Zn$_2$SnO$_4$ (P$_{4122}$):Zr_Sn 12.5%, 1.5×10²¹ cm⁻³, periodic dopants in the neutral charge state, lattice vectors of the r2SCAN-relaxed undoped host, spin-orbit effects omitted by LAK on r2SCAN geometries (remark: not checked against measurements) → centre of the Zr d level in the conduction band measured from the top of the valence band 5.29 eV, offset from the valence band maximum to the low-energy edge of the zirconium d resonance in the conduction band 4.85 eV, upper edge of the Zr d level in the conduction band relative to the VBM 5.72 eV, occupancy of the Zr d level in the conduction band 0.0 %, Zr site-projected character of the CB-resonant Zr d state 61 %
amorphous Si$_2$N$_2$O with 1.7 NH$_2$, 3.4 OH and 3.4 NH per nm², recoil ejection of NH from the surface, single trajectory, recoil energy 10.66 eV, whole NH group kicked along the outward surface normal, 2 N–Si bonds to the surface, group's N atom 1.94 Å below the topmost atom, 1.18 nm² cell, 0 K by r2SCAN molecular dynamics (remark: a learned potential made the glass) → kinetic energy of the NH centre-of-mass motion normal to the surface after 73.3 fs 0.95 eV, kinetic energy of the NH centre-of-mass motion normal to the surface after 87.17 fs 0.94 eV
glassy phosphosilicate network of composition Si$_{32}$P$_4$O$_{74}$ with 0.125 P atoms per Si, reaction P=O + HCl → P(Cl)-OH of one molecule with one P=O bond, at one 1.45 Å bond picked for a low transition state and for a low product, with the attacked P bonded to 4 O, and the double bond's O to 1 P, with the molecule beside it, before it reacts by r2SCAN+rVV10 (remark: the glass is a bond-switching model) → partial charge of the attacked phosphorus from Bader analysis 3.78 e, Bader charge on the O atom of the double bond -1.43 e, partial charge (Bader) on the molecule's Cl -0.47 e, QTAIM charge of the transferred H atom 0.44 e
aqueous oxidation of the Si-P bond of SiH2(OH)-PH2 (a cluster model of phosphorus-doped silicon) by H2SO5, 3 extra explicit H2O, preassociated etchant at 1 mol/L, multistep oxidation by r2SCAN-D4/SMD//B3LYP-D4 (remark: this method missed its lab check) → ΔG of the reactant complex vs. separated reactants (25 °C) 14.0 kJ/mol, Gibbs energy of the first transition state relative to the separated reactants (P-O forms, O-O breaks and H transfer, 25 °C) 41.7 kJ/mol, Gibbs energy of the first intermediate relative to the separated reactants (with the bond whole after the oxidant has split, 25 °C) -313.9 kJ/mol, Gibbs energy of the second intermediate relative to the separated reactants (with the bond whole after the oxidant has split, 25 °C) -328.4 kJ/mol, third transition-state free energy at 25 °C for silicon–oxygen bond formation with hydrogen transfer, referenced to infinitely separated reactants -317.4 kJ/mol, Gibbs energy of the third intermediate relative to the separated reactants (adduct after the oxidant has split, 25 °C) -332.5 kJ/mol
CH$_3$OH* → CH$_2$OH* + H* on Rh(211) with 1.7 hfac ligands per nm² preadsorbed, 1.78 nm² cell, hfac: hexafluoroacetylacetonate by harmonic transition-state theory on rev-vdW-DF2 (remark: this method missed its lab check on clean surfaces' barriers; the layer has a lower arrangement that the search missed; the layer rearranges into a higher form than its reference, and a lower one may exist; the search may have missed a lower arrangement of the layer; any barrier to entering the layer is left out) → log10 of the reactive sticking probability at 300 °C, assuming no blocking by the layer 0.0
β-Si3N4 (P63/m), Pd on Si's site, charge -1, spin 3/2, about Cs symmetry, nucleus: Si with 4 N at 1.68 to 1.74 Å, 3.09 Å from the atom with the most spin by r2SCAN on HSE06 geometries (remark: the ground state is unsure) → Voronoi spin population of the atom 0.014 electrons
amorphous In-Ga-Zn oxide (In:Ga:Zn = 3:2:1), Ga atom (bonded to 4 O; 2.63 Å from the defect) at interstitial H (charge -1; as a hydroxyl; nearest metals Ga at 2.5 Å, Ga at 2.6 Å, Ga at 2.6 Å, In at 2.8 Å and In at 2.8 Å) by HSE06 on r2SCAN geometries (remark: such values missed their lab check; a learned potential made the glass; it may ionize in a larger cell; metals trap two of the electrons, and in HSE06 such forms are almost never as stable as charge +1; includes a lasting rearrangement of the glass) → ⁷¹Ga quadrupolar coupling constant C_Q -19.0 MHz
isolated slab with 6 metal-atom layers built from bulk ferroelectric Pca21 ZrO$_2$ in the (100) orientation, polarization axis c, 1×2 in-plane supercell, no surface passivation, 2 Zr replaced by Lu plus 1 O vacancy per 51 Å², substitution one cation layer below the outermost by r2SCAN+rVV10 (remark: not checked against measurements; the doped film is only metastable) → mean doping-induced bond-vector change in cation layer 1 from the dopant-side face 0.42 Å, mean doping-induced bond-vector change in cation layer 2 from the dopant-side face 0.35 Å, mean doping-induced bond-vector change in cation layer 3 from the dopant-side face 0.11 Å, mean doping-induced bond-vector change in cation layer 4 from the dopant-side face 0.04 Å, mean doping-induced bond-vector change in cation layer 5 from the dopant-side face 0.02 Å, mean doping-induced bond-vector change in cation layer 6 from the dopant-side face 0.01 Å
bare rutile TiO2(110), reaction Ti* + 4 CH3SH(g) → Ti vacancy holding 4 H + Ti(SCH3)4(g) at a top Ti atom (originally bonded to 5 O), 1.15 nm² cell by HSE06-D3(BJ)//r2SCAN+rVV10 (remark: r2SCAN+rVV10 missed its lab check on which materials etch; sensitive to the slab's thickness) → overall reaction energy, normalised to the number of atoms removed 0.71 eV
CH$_2$N* → CH$_2$* + N* on θ-CuAl$_2$(101) (Al/Cu-terminated) by r2SCAN+rVV10//rev-vdW-DF2 (remark: not checked against measurements; the surface itself rearranges) → ΔE$_{rxn}$ (species adsorbed separately) -0.44 eV
amorphous 1:3:2 indium-gallium-zinc oxide, O atom (bonded to 3 Ga at 1.85 to 1.89 Å), quenched, defect-free, sample ID 8 by r2SCAN meta-GGA (remark: such values missed their lab check; a learned potential made the glass) → ¹⁷O C_Q 6.03 MHz, η (EFG) 0.23
reaction Ir(EtCp)(chd)* + O* → Ir(cyclo[C(CHCH3)CHCHCHCH])(chd)* + OH* on Ir(111) precovered with 5.0 O per nm², 1.61 nm² cell, chd: 1,3-cyclohexadiene by harmonic transition-state theory on RPBE//rev-vdW-DF2 (remark: an adsorbed state may be short-lived; may be too fast, as any rise to the separated fragments isn't counted) → 200 °C forward rate constant per site at unit coverages, log10(k/s⁻¹) 0.5, 300 °C forward rate constant per site at unit coverages, log10(k/s⁻¹) 2.7, 400 °C forward rate constant per site at unit coverages, log10(k/s⁻¹) 4.3
substitutionally Cl-doped w-CdS (P6₃mc), Cl_S at 1.39% site fraction of the S sublattice, 2.8×10²⁰ cm⁻³, ordered neutral dopants, r2SCAN+rVV10 lattice parameters of the pristine host, spin-orbit coupling neglected by LAK on r2SCAN geometries (remark: the same calculation in HSE06 missed its lab check) → theoretical doped-minus-undoped band gap difference using the host-like band edges -0.017 eV
zinc-blende ZnS (F-43m), Al$_{Zn}$ defect by r2SCAN meta-GGA → minimum Al–S interatomic distance in charge state +1 2.27 Å, off-centre displacement of the Al atom at charge +1 0.01 Å
Co (Fm-3m), Mn-N pair (Mn on Co's site and interstitial N), 108-atom host supercell by PBEsol on rescaled r2SCAN geometries (remark: not checked against measurements; the functionals find different magnetic states) → E$_{bind}$ for the most energetically favourable geometry found (positive if bound) 0.294 eV
fluorinated (111)-oriented slab of bixbyite In$_2$O$_3$ with 10.1 × 10¹⁴ fluorine atoms per cm², etch step HF(g) → F (on 1 In) + H (on 1 O) (HF splitting its H-F bond, starting over In and O), 1.78 nm² surface cell by HSE06-D3(BJ)//r2SCAN+rVV10 (remark: not checked against measurements; a higher saddle may lie on the way; the surface has many forms, and lower ones may exist) → activation energy from the adsorbed state 0.65 eV, saddle-point energy relative to the separated reactants -0.34 eV, activation energy of the reverse reaction 0.14 eV
breaking of the Ti-O bond in a cluster model of TiO$_2$, Ti(OH)$_3$-OTi(OH)$_3$, on reaction with HF$_2$⁻ in the aqueous phase, with 1 additional explicit H₂O, etchant 1 mol/L, path beginning with the incoming ligand binding to the metal by LC-ωPBE-D3(BJ)/SMD//B3LYP-D4 (remark: this method missed its lab check; the change with temperature is unreliable; the metal has fewer neighbors than in many solids, so may react far more easily than its film; the metal may hold too few waters; with so few waters the barrier may be far off; ωB97M-V's barriers on metals are below measured ones; forms with a further bridge, which can be much lower, were left out) → log10(k$_{Eyring}$/s⁻¹) per bond at 80 °C with 1 mol/L etchant 6.2
CH$_3$C(CH$_2$)CH$_2$(ads) → CH$_3$C(CH)CH$_2$(ads) + H(ads) on Al/Cu-terminated η2-CuAl(001) in the b < c < a axis setting by harmonic transition-state theory on r2SCAN+rVV10//rev-vdW-DF2 (remark: the same calculation in rev-vdW-DF2 missed its lab check on barriers) → log10 of the forward rate coefficient in s⁻¹ at 200 °C -1.4, log10 of the forward rate coefficient in s⁻¹ at 300 °C 1.1, log10 of the forward rate coefficient in s⁻¹ at 400 °C 2.9, common logarithm of the rate constant of the back reaction in s⁻¹ per site, at 300 °C and unit coverages 5.4
amorphous 1:3:6 indium-gallium-zinc oxide, O atom (of a hydroxyl; neighbours Zn at 1.98 Å (which has 4 O), Zn at 2.05 Å (4 O), Zn at 2.08 Å (4 O); H at 0.997 Å; 1.0 Å from the defect) at interstitial H (charge +1; as a hydroxyl; nearest metals Zn at 2.4 Å, Zn at 2.4 Å, Zn at 2.5 Å, Ga at 2.6 Å and Zn at 2.6 Å), 1 eV smearing, energy calibration from the experimental ZnO peak position by r2SCAN with a full core hole (remark: such values missed their lab check; a learned potential made the glass) → photon energy at which the O K-edge absorption cross section first reaches 0.25 Mb 533.82 eV, centroid energy of the O K-edge absorption spectrum between 528 and 548 eV 539.82 eV, O K-edge NEXAFS peak position (1st of 3) 535.9 eV, position of the 2nd of 3 oxygen K-edge absorption peaks 538.8 eV, photon energy at the 3rd of 3 O K-edge absorption maxima 546.8 eV
gaseous PF2, name: phosphorus difluoride by binary-encounter-Bethe (BEB) theory on Hartree-Fock orbitals with an ωB97M-V threshold (remark: this method missed its lab check) → peak value of the total electron ionisation cross-section Q$_{ion}$ 4.70 Å²
monoclinic HfO$_2$ (P2$_1$/c), Ca$_{Hf}$–W$_{Hf}$, charge -1, spin 1/2, about C1 symmetry, nucleus: O with 1 W at 2.14 Å and 3 Hf at 2.16 to 2.26 Å, 2.14 Å from the atom with the most spin by DD-PBE0 on HSE06 geometries → ¹⁷O Fermi contact term -0.76 MHz, ¹⁷O anisotropic HFCC A$_{aniso}$ (A∥ = A$_{iso}$ + 2A_aniso) -3.77 MHz, ¹⁷O quadrupolar coupling constant C$_Q$ -2.13 MHz, Voronoi spin population of the atom 0.030 electrons
amorphous oxide of Ga and Zn in the atomic ratio 1:2, Ga atom (bonded to 4 O; 3.62 Å from the defect) at interstitial H (charge -1; as H on metal; nearest metals Zn at 1.7 Å, Ga at 1.7 Å, Zn at 2.7 Å, Zn at 3.0 Å and Zn at 3.1 Å) by r2SCAN meta-GGA (remark: not checked against measurements; a learned potential made the glass; usually not the lowest form at this charge; without the cell's charged background, about 0.2 eV higher per unit of positive charge; with the core hole its sign may differ) → initial-state Ga 1s core-level shift (CLS) from the mean Ga binding energy in the defect-free film 0.29 eV, initial-state gallium 1s core-electron binding energy minus that of the same atom without the defect 0.15 eV
WS$_2$ (monolayer), one impact of a neutral 35 eV Ar atom, incident normally, aim point 0.1 Å from the uppermost atom, S, path passing top-level S at 0.10 Å and W 1.6 Å below the top at 1.73 Å, slab at 0 K, at the instant the projectile feels the largest force by PBEsol on r2SCAN geometries (remark: not checked against measurements; one trajectory, not a mean) → E$_{pot}$ relative to the resting slab plus the isolated projectile 16.31 eV
amorphous oxide of Ga and Zn in the atomic ratio 2:1, O atom (bonded to 2 Ga and 1 Zn at 1.85 to 1.88 Å) (the higher in coupling of 2 such), quenched, defect-free, sample ID 8 by HSE06 on r2SCAN geometries (remark: such values missed their lab check; a learned potential made the glass) → ¹⁷O C_Q 5.66 MHz